{"compound": "In3Sb2Te", "space_group": "Immm", "method": "r²SCAN+rVV10", "G-modulus [GPa]": 28, "elastic modulus [GPa]": 73}
{"compound": "In2GeS4", "space_group": "C2/m", "method": "DFT (r2SCAN)", "G-modulus [GPa]": 28, "elastic modulus [GPa]": 73}
{"compound": "ZnPt5P", "space_group": "P4/mmm", "method": "DFT (r2SCAN)", "G-modulus [GPa]": 80, "elastic modulus [GPa]": 216}
{"compound": "BeZn3Se4", "space_group": "P-43m", "method": "r²SCAN+rVV10", "G-modulus [GPa]": 35, "elastic modulus [GPa]": 89}
{"compound": "R-phase FeBiO3", "method": "r²SCAN+U+rVV10", "G-modulus [GPa]": 50, "elastic modulus [GPa]": 132}
{"compound": "BiRhCa", "space_group": "Pnma", "method": "DFT-PBEsol", "G-modulus [GPa]": 26, "elastic modulus [GPa]": 70}
{"compound": "GaY3S6", "space_group": "Cmc21", "method": "DFT (r2SCAN)", "G-modulus [GPa]": 33, "elastic modulus [GPa]": 85}
{"compound": "TaMgB4", "space_group": "P6/mmm", "method": "DFT (r2SCAN)", "G-modulus [GPa]": 188, "elastic modulus [GPa]": 434}
{"compound": "Ca2Pd2Ga", "space_group": "C2/c", "method": "DFT (r2SCAN)", "G-modulus [GPa]": 30, "elastic modulus [GPa]": 78}
{"compound": "Zn2P2S6", "space_group": "C2/m", "method": "r²SCAN+rVV10", "G-modulus [GPa]": 21, "elastic modulus [GPa]": 52}
{"compound": "Ni2BaP2", "space_group": "I4/mmm", "method": "DFT (r2SCAN)", "G-modulus [GPa]": 41, "elastic modulus [GPa]": 105}
{"compound": "AlZr3N4", "space_group": "Pm-3m", "method": "DFT (r2SCAN)", "G-modulus [GPa]": 134, "elastic modulus [GPa]": 340}
{"compound": "AuSi", "space_group": "Cmcm", "method": "DFT (r2SCAN)", "G-modulus [GPa]": 29, "elastic modulus [GPa]": 77}
{"compound": "AlTi4C3", "space_group": "P63/mmc", "method": "DFT (r2SCAN)", "G-modulus [GPa]": 150, "elastic modulus [GPa]": 353}
{"compound": "V6SiC3", "space_group": "P21/m", "method": "DFT (r2SCAN)", "G-modulus [GPa]": 123, "elastic modulus [GPa]": 316}
{"compound": "Cu2TeBr", "space_group": "P4mm", "method": "DFT (r2SCAN)", "G-modulus [GPa]": 8, "elastic modulus [GPa]": 21}
{"compound": "AlSbB2O6", "space_group": "R-3", "method": "DFT (r2SCAN)", "G-modulus [GPa]": 82, "elastic modulus [GPa]": 213}
{"compound": "Fe2Ba2OS2F2", "space_group": "I4/mmm", "method": "DFT (r2SCAN)", "G-modulus [GPa]": 39, "elastic modulus [GPa]": 100}
{"compound": "ZrLi11As5", "space_group": "Cm", "method": "DFT (r2SCAN)", "G-modulus [GPa]": 28, "elastic modulus [GPa]": 67}
{"compound": "TiNiZn3", "space_group": "Pm-3m", "method": "DFT (r2SCAN)", "G-modulus [GPa]": 68, "elastic modulus [GPa]": 175}
{"compound": "In8CoSc2", "space_group": "P4/mmm", "method": "DFT (r2SCAN)", "G-modulus [GPa]": 34, "elastic modulus [GPa]": 88}
{"compound": "ZnC3O3N5H5", "space_group": "Cc", "method": "r²SCAN+rVV10", "G-modulus [GPa]": 14, "elastic modulus [GPa]": 37}
{"compound": "Sc2Hf3Ge4", "space_group": "Pnma", "method": "DFT (r2SCAN)", "G-modulus [GPa]": 63, "elastic modulus [GPa]": 159}
{"compound": "Li3Nb6O11", "space_group": "P-3m1", "method": "DFT (r2SCAN)", "G-modulus [GPa]": 66, "elastic modulus [GPa]": 168}